Crystal & Case & Theory & Remark & Reduction of the lattice thermal conductivity at 300 K [%] & Added thermal resistivity at 300 K [m K/kW] \\
\hline
monoclinic Ga$_2$O$_3$ & Pd$_{\mathrm{Ga}}$, octahedral Ga site, charge +1, no free-carrier scattering, 1e20 defects/cm³, averaged over directions & PBEsol (partly with r2SCAN force constants) + T-matrix and Boltzmann transport & the same calculation in r2SCAN missed its lab check on dopants that give free carriers; the defect's scattering is probably a little low; probably a little high, from the phonon mesh & 5.6 & 3.5 \\
3C-SiC & Mn$_{\mathrm{i}}$, charge +2, 5 unpaired electrons, no free-carrier scattering, 1e20 defects/cm³ & PBEsol (partly with r2SCAN force constants) + T-matrix and Boltzmann transport & the same calculation in r2SCAN missed its lab check on dopants that give free carriers; the defect's scattering is probably a little low; leaves out scattering by the defect's spin or reorientation; may not be converged in the phonon mesh & 57 & 2.7 \\